Simulation summary

At the hybrid DFT (HSE06) level, the (10-11) Mg3Pd4Al2 surface (No. 164) (10.3 Å film) shows a density of states within about 0.2 eV of the Fermi energy of 0.333 states/eV per atom.